Simulation summary

Within DFT-PBEsol, CaLa2ThN4 [I4/mmm] is found to have a volume of 17.3 Å³ per atom.